Compound & Symmetry & Case & Method & Remark & Result \\
\hline
WRuN & P4/nmm & (100) surface, 5.7 Å film & PBE+rVV10L & doubtful: the cells may differ in a second way, such as a distortion that only some of them made, so their differences needn't come from the stated change & density of electronic states g(E) within roughly 0.2 eV on either side of the Fermi level 0.872 states/eV per atom \\
orthorhombic intermetallic Ba3SrBi2 (1 0 0) & Immm & 5.3 Å film & PBE & - & ionization potential 2.13 eV \\